First-principles data

We ran harmonic transition-state theory on optB88-vdW//rev-vdW-DF2 on the dissociation step *CHNC(CH3)NC → *CH3C(N)NC + *CH on the (110) facet of CoAl terminated by both Al and Co (remark: the same calculation in rev-vdW-DF2 missed its lab check on barriers; the program warned about an electronic state) and found that its log10 of the backward rate constant in s⁻¹ (300 °C, per site at unit coverages) is -1.1.
When the gas-phase reaction MoOF4 + cyclo[NHSiH2NHSiH2] → MoO(cyclo[NSiH2NHSiH2])F3 + HF (second reactant: a molecular model of a silazane ring of two Si; surface modeled: silicon nitride) is calculated with PW6B95-D3(BJ)//ωB97X-D3(BJ) (ωB97X-V for some structures) (remark: not checked against measurements; a structure keeps a stray imaginary mode), the activation enthalpy at 298 K (from separated reactants, singlet path) is 17.7 kJ/mol.
When the point defect Ta_Ga in zinc-blende gallium phosphide in F-43m is calculated with r2SCAN with HSE06 band edges (remark: spin-orbit coupling matters here, and is left out; less sure for a partly filled d or f shell), the transition level above valence band (+2/+1) is 0.33 eV, the transition level below conduction band (+2/+1) is 1.93 eV, the transition level above valence band (+1/0) is 0.80 eV, the transition level below conduction band (+1/0) is 1.46 eV, the transition level above valence band (0/-1) is 2.09 eV and the transition level below conduction band (0/-1) is 0.17 eV.
We ran r2SCAN+rVV10 on the removal of one surface atom as H2O(g) on hydroxylated α-cristobalite SiO2(101) (4.9 single silanols/nm²) after adsorption of 1.2 HF/nm² (lateral cell area of 1.63 nm²) (remark: not checked against measurements; an upper bound) and found that its removal energy (at the easiest site found, with any ligands taken from the surface) is 0.72 eV.
When zincblende GaN with 4.17% In cation substitution (zero pressure, one Ga46In2N48 SQS) is calculated with r2SCAN+rVV10, the effective coordination number of Ga is 4.0, the mean bond length of Ga is 1.946 Å, the effective coordination number of In is 4.0, the mean bond length of In is 2.111 Å, the effective coordination number of N is 4.0 and the mean bond length of N is 1.950 Å.
When the model's 10 Si atoms bonded to three N and one O in the amorphous Si3N4 in a stack of Si3N4 capped with SiO2 is calculated with PBEsol on HSE06 geometries (remark: atoms' shifts narrowly missed their lab check; one small model of the interface; the frozen core made Si's shifts 12% too large in test molecules), the mean initial-state Si 2p binding-energy shift (relative to the mean line inside the amorphous Si3N4) is 0.12 eV, the lowest initial-state Si 2p binding-energy shift (relative to the mean line inside the amorphous Si3N4) is -0.35 eV and the highest initial-state Si 2p binding-energy shift (relative to the mean line inside the amorphous Si3N4) is 0.49 eV.
We ran RPBE + transition-state theory with a kT/h prefactor on regular Si-Si bond near the Si4O5N2/Si(001) interface (1.0 Å into the Si from interface 1, total charge 0, reaction: Si-Si + NH3 → Si-NH2 + H-Si) (remark: one path at one site in one model; not checked against measurements) and found that its log10 of the zero-point-corrected forward rate per second (at 125 °C) is -15.0, its log10 of the zero-point-corrected forward rate per second (at 400 °C) is -3.4, its log10 of the zero-point-corrected reverse rate per second (at 125 °C) is -4.9 and its log10 of the zero-point-corrected reverse rate per second (at 400 °C) is 2.6.
We ran a mean-field microkinetic model on RPBE//rev-vdW-DF2 (worse than guessing on published processes) on thermal ALD of RhAl on the Al/Rh-terminated (110) surface of RhAl (first half-cycle RhH(PF3)4, second half-cycle AlH3(N(CH3)3)) (doses: 10 Pa for 2 s then 100 Pa for 10 s, with 5 s purges) (remark: this model missed its lab check; growth from the precursor alone may be false; saturation is unsure, as dense layers rebuild the surface; the cycles deposit an excess of the co-reactant's metal; the co-reactant alone keeps depositing its own metal) and found that its net Al growth per cycle (200 °C) is 19000 atoms/nm², its net Rh growth per cycle (200 °C) is 0.00 atoms/nm², its net Al growth per cycle (300 °C) is 1.4e+06 atoms/nm² and its net Rh growth per cycle (300 °C) is 0.00 atoms/nm².